Computed values

| crystal | case | functional | N↑ − N↓ summed over all Cu atoms [electrons] | N↑ − N↓ summed over all In atoms [electrons] | N↑ − N↓ summed over all O atoms [electrons] | N↑ − N↓ summed over all Zn atoms [electrons] |
|---|---|---|---|---|---|---|
| zincite (zinc monoxide) | complex formed by In incorporated on the Zn sublattice and Cu incorporated on the Zn sublattice (In_Zn–Cu_Zn), +1 charge state, S = 1/2, symmetry close to C1 | r2SCAN on HSE06 geometries | 0.68 | 0.00 | 0.30 | 0.02 |